First-principles data

TM gives a (110)-oriented slab of AgBSe2 (about 8 Å thick (on the ordered crystal's own axes), with Te for the outermost Se) an electron affinity χ of 3.79 eV.
HSE06 hybrid DFT predicts that the Cu2CdSiSSe3(010) surface in Cm (11.9 Å film) has an electron affinity χ of 4.06 eV.
DFT-LDA gives the ordered LiBr0.5I0.5(110) surface in I-42d (6.4 Å film) an electron affinity χ of 2.36 eV.
DFT (PBEsol) gives the ordered In0.25Ga0.75P0.75As0.25(11-20) surface in R3m (9.9 Å film) an electron affinity χ of 4.33 eV.
HSE06 hybrid DFT gives a (10-10)-oriented slab of MgCd2S3 (about 10 Å thick ({211} on the underlying cubic axes), with Zn for the outermost Cd) an electron affinity χ of 4.25 eV.
BEEF-vdW gives the Cs2HgClBr3(100) surface in Immm (10.9 Å film) an electron affinity χ of 4.01 eV.
rev-vdW-DF2 predicts that a sheet of ZrS2IBr in P-1 (1 layer) has an electron affinity χ of 4.75 eV.
HSE06 hybrid DFT gives the ordered Sr0.5Ca1.5Ge(110) surface in Pmc2_1 (12.8 Å film) an electron affinity χ of 1.99 eV.